1. single Mo adatom on Al(111) with 0.25 ML Mn substituted into the top layer: transition-state theory on PBEsol (remark: not checked against measurements; the adatom is metastable, as it's lower once it enters or rearranges the surface; the adatom is partly embedded, or the surface buckles under it; the added element's arrangement is assumed; the prefactor is assumed, and may be tenfold off) adatom-surface atom exchange rate per path at 25 °C 1.2e+08 s⁻¹, adatom-surface atom exchange rate per path at 100 °C 1.4e+09 s⁻¹, adatom-surface atom exchange rate per path at 250 °C 2.3e+10 s⁻¹, adatom-surface atom exchange rate per path at 400 °C 1.2e+11 s⁻¹
2. individual Fe atom on the (0001) surface of Zn: transition-state theory on PBEsol with r2SCAN+rVV10's prefactor (remark: the same calculation in r2SCAN+rVV10 missed its lab check on barriers; the prefactor is assumed, and may be tenfold off) adatom-surface atom exchange rate per path at 25 °C 150 s⁻¹, adatom-surface atom exchange rate per path at 100 °C 17000 s⁻¹, adatom-surface atom exchange rate per path at 250 °C 3.8e+06 s⁻¹, adatom-surface atom exchange rate per path at 400 °C 7.7e+07 s⁻¹
3. individual Os atom on the (100) surface of Fe: transition-state theory on r2SCAN+rVV10 with RPBE's prefactor (remark: this method missed its lab check on barriers; the prefactor is assumed, and may be tenfold off) adatom-surface atom exchange rate per path at 25 °C 0.0019 s⁻¹, adatom-surface atom exchange rate per path at 100 °C 2.2 s⁻¹, adatom-surface atom exchange rate per path at 250 °C 6500 s⁻¹, adatom-surface atom exchange rate per path at 400 °C 550000 s⁻¹
4. individual Zn atom on the (211) surface of Mo: transition-state theory on RPBE with r2SCAN+rVV10's prefactor (remark: the same calculation in r2SCAN+rVV10 missed its lab check on barriers; the prefactor is assumed, and may be tenfold off) adatom-surface atom exchange rate per path at 25 °C 1.3e-13 s⁻¹, adatom-surface atom exchange rate per path at 100 °C 1.6e-08 s⁻¹, adatom-surface atom exchange rate per path at 250 °C 0.0097 s⁻¹, adatom-surface atom exchange rate per path at 400 °C 16 s⁻¹
5. individual Si atom on the (110) surface of Ir: transition-state theory on r2SCAN+rVV10 with PBEsol's prefactor (remark: this method missed its lab check on barriers; the program warned about an electronic state; the slab's magnetism may be an artefact; the prefactor is assumed, and may be tenfold off) adatom-surface atom exchange rate per path at 25 °C 2.3e-06 s⁻¹, adatom-surface atom exchange rate per path at 100 °C 0.0097 s⁻¹, adatom-surface atom exchange rate per path at 250 °C 130 s⁻¹, adatom-surface atom exchange rate per path at 400 °C 26000 s⁻¹
6. individual Rh atom on the (100) surface of Ag: transition-state theory on RPBE with r2SCAN+rVV10's prefactor (remark: the same calculation in r2SCAN+rVV10 missed its lab check on barriers; the prefactor is assumed, and may be tenfold off) adatom-surface atom exchange rate per path at 25 °C 500000 s⁻¹, adatom-surface atom exchange rate per path at 100 °C 1.2e+07 s⁻¹, adatom-surface atom exchange rate per path at 250 °C 4.2e+08 s⁻¹, adatom-surface atom exchange rate per path at 400 °C 3.1e+09 s⁻¹
7. adsorbed Al monomer on Pt(111) stretched biaxially by 3%: transition-state theory on PBEsol (remark: not checked against measurements; the prefactor is assumed, and may be tenfold off) adatom-surface atom exchange rate per path at 25 °C 6.0 s⁻¹, adatom-surface atom exchange rate per path at 100 °C 1500 s⁻¹, adatom-surface atom exchange rate per path at 250 °C 840000 s⁻¹, adatom-surface atom exchange rate per path at 400 °C 2.8e+07 s⁻¹
8. individual Au atom on the (0001) surface of Mg: transition-state theory on PBEsol with r2SCAN+rVV10's prefactor (remark: the same calculation in r2SCAN+rVV10 missed its lab check on barriers; the prefactor is assumed, and may be tenfold off) adatom-surface atom exchange rate per path at 25 °C 26000 s⁻¹, adatom-surface atom exchange rate per path at 100 °C 930000 s⁻¹, adatom-surface atom exchange rate per path at 250 °C 5.5e+07 s⁻¹, adatom-surface atom exchange rate per path at 400 °C 5.4e+08 s⁻¹
9. single Co adatom on Ru(0001) with 0.25 ML Mg substituted into the top layer: transition-state theory on PBEsol (remark: not checked against measurements; the added element's arrangement is assumed; the prefactor is assumed, and may be tenfold off) adatom-surface atom exchange rate per path at 25 °C 1.6e-17 s⁻¹, adatom-surface atom exchange rate per path at 100 °C 1.4e-11 s⁻¹, adatom-surface atom exchange rate per path at 250 °C 8.1e-05 s⁻¹, adatom-surface atom exchange rate per path at 400 °C 0.45 s⁻¹
10. individual Ir atom on the (111) surface of Au: transition-state theory on PBEsol with r2SCAN+rVV10's prefactor (remark: the same calculation in r2SCAN+rVV10 missed its lab check on barriers; functionals disagree on its spin; the prefactor is assumed, and may be tenfold off) adatom-surface atom exchange rate per path at 25 °C 0.15 s⁻¹, adatom-surface atom exchange rate per path at 100 °C 65 s⁻¹, adatom-surface atom exchange rate per path at 250 °C 68000 s⁻¹, adatom-surface atom exchange rate per path at 400 °C 3.2e+06 s⁻¹
11. a single Co adatom on Cu(110): transition-state theory on RPBE with r2SCAN+rVV10's prefactor (remark: the same calculation in r2SCAN+rVV10 missed its lab check on barriers; the adatom is metastable, as it's lower once it enters or rearranges the surface; the prefactor is assumed, and may be tenfold off) adatom-surface atom exchange rate per path at 25 °C 3.7e+07 s⁻¹, adatom-surface atom exchange rate per path at 100 °C 3.8e+08 s⁻¹, adatom-surface atom exchange rate per path at 250 °C 5.5e+09 s⁻¹, adatom-surface atom exchange rate per path at 400 °C 2.4e+10 s⁻¹
12. individual Si atom on the (100) surface of Ni: transition-state theory on RPBE (remark: the same calculation in r2SCAN+rVV10 missed its lab check on barriers; the prefactor is assumed, and may be tenfold off) adatom-surface atom exchange rate per path at 25 °C 14 s⁻¹, adatom-surface atom exchange rate per path at 100 °C 3100 s⁻¹, adatom-surface atom exchange rate per path at 250 °C 1.5e+06 s⁻¹, adatom-surface atom exchange rate per path at 400 °C 4.7e+07 s⁻¹
13. individual Al atom on the (100) surface of Pd: transition-state theory on PBEsol (remark: the same calculation in r2SCAN+rVV10 missed its lab check on barriers; the prefactor is assumed, and may be tenfold off) adatom-surface atom exchange rate per path at 25 °C 180 s⁻¹, adatom-surface atom exchange rate per path at 100 °C 25000 s⁻¹, adatom-surface atom exchange rate per path at 250 °C 6.9e+06 s⁻¹, adatom-surface atom exchange rate per path at 400 °C 1.6e+08 s⁻¹
14. a single Pb adatom on Rh(110): transition-state theory on RPBE with PBEsol's prefactor (remark: the same calculation in r2SCAN+rVV10 missed its lab check on barriers; the prefactor is assumed, and may be tenfold off) adatom-surface atom exchange rate per path at 25 °C 0.00063 s⁻¹, adatom-surface atom exchange rate per path at 100 °C 0.73 s⁻¹, adatom-surface atom exchange rate per path at 250 °C 2300 s⁻¹, adatom-surface atom exchange rate per path at 400 °C 200000 s⁻¹